Calculated properties

Crystal, Space group, Theory, Remark, Result
Sr2ZnBiAs, Cmc21, r2SCAN shifted to the HSE06 gap + SOC, -, long-wavelength refractive index 3.22; high-frequency dielectric constant 10.3; 589 nm refractive index 3.85; optical birefringence (λ → ∞) 0.418; Δn at 589 nm 0.153; direct optical absorption onset E_onset at 1 μm⁻¹ 1.18 eV
Cu3B7O13Br, F-43c, DFT-r2SCAN, -, ρ 4.31 g/cm^3
Zr2Fe3Ga, "P63/mmc, no. 194", DFT-r2SCAN, "metallic, and in good metals electrons carry most of the heat", bulk-to-shear modulus ratio 1.76; v_l 5.54 km/s; shear wave velocity 3.15 km/s; Debye-averaged speed of sound 3.50 km/s; characteristic Debye temperature Θ 421 K; κ_min 1.1 W/(m·K)
Sr4InBi, Pmmn, DFT-r2SCAN, -, Fermi-level density of states g(E_F) in the presence of SOC 0.11 per eV per atom